Calculated properties

r²SCAN run on Na2PtRh2Se6 (space group C2/m) finished: average volume of sodium atoms by Bader partitioning = 10.1 Å^3, average volume of platinum atoms by Bader partitioning = 17.9 Å^3, average volume of rhodium atoms by Bader partitioning = 15.7 Å^3, average volume of selenium atoms by Bader partitioning = 29.2 Å^3
r2SCAN+U+rVV10 run on CsFeI4 (space group P21/c) finished: average volume of cesium atoms by Bader partitioning = 41.4 Å^3, average volume of iron atoms by Bader partitioning = 14.1 Å^3, average volume of iodine atoms by Bader partitioning = 50.4 Å^3
r²SCAN run on Sc2Se3 (space group Fddd) finished: average volume of scandium atoms by Bader partitioning = 10.7 Å^3, average volume of selenium atoms by Bader partitioning = 33.3 Å^3
r²SCAN run on HfRhPdGa (space group I-4m2) finished: average volume of hafnium atoms by Bader partitioning = 12.5 Å^3, average volume of rhodium atoms by Bader partitioning = 18.5 Å^3, average volume of palladium atoms by Bader partitioning = 17.6 Å^3, average volume of gallium atoms by Bader partitioning = 13.8 Å^3
r²SCAN run on RuRhSn4 (space group I4/mcm) finished: average volume of ruthenium atoms by Bader partitioning = 18.2 Å^3, average volume of rhodium atoms by Bader partitioning = 19.3 Å^3, average volume of tin atoms by Bader partitioning = 20.4 Å^3
r2SCAN+U run on Ra2ScUO6 (space group Fm-3m) finished: average volume of radium atoms by Bader partitioning = 25.6 Å^3, average volume of scandium atoms by Bader partitioning = 8.5 Å^3, average volume of uranium atoms by Bader partitioning = 14.7 Å^3, average volume of oxygen atoms by Bader partitioning = 14.1 Å^3
r²SCAN run on Au6ZnGe (space group I4/mmm) finished: average volume of gold atoms by Bader partitioning = 18.9 Å^3, average volume of zinc atoms by Bader partitioning = 11.9 Å^3, average volume of germanium atoms by Bader partitioning = 14.9 Å^3
r²SCAN run on Ti2Au3Zn (space group P-3m1) finished: average volume of titanium atoms by Bader partitioning = 10.6 Å^3, average volume of gold atoms by Bader partitioning = 22.1 Å^3, average volume of zinc atoms by Bader partitioning = 11.9 Å^3
r²SCAN run on CrVSe3 (space group P21/m) finished: average volume of chromium atoms by Bader partitioning = 10.6 Å^3, average volume of vanadium atoms by Bader partitioning = 10.6 Å^3, average volume of selenium atoms by Bader partitioning = 26.7 Å^3
r²SCAN run on Ta4W3Ir (space group Pmmm) finished: average volume of tantalum atoms by Bader partitioning = 14.1 Å^3, average volume of tungsten atoms by Bader partitioning = 18.6 Å^3, average volume of iridium atoms by Bader partitioning = 20.9 Å^3
r2SCAN+U run on Ni3PtO6 (space group P2_1/c) finished: average volume of nickel atoms by Bader partitioning = 8.5 Å^3, average volume of platinum atoms by Bader partitioning = 11.7 Å^3, average volume of oxygen atoms by Bader partitioning = 10.3 Å^3
r²SCAN run on ZrNb2Ge2 (space group P4/mbm) finished: average volume of zirconium atoms by Bader partitioning = 15.4 Å^3, average volume of niobium atoms by Bader partitioning = 17.0 Å^3, average volume of germanium atoms by Bader partitioning = 19.1 Å^3